Task: estimate the SCAN+rVV10 result for triclinic Bi<sub>2</sub>HgSn<sub>2</sub> [P-1] (remark: doubtful: it includes the strain energy of another functional's geometry).
Answer: energy of formation 0.07 eV/atom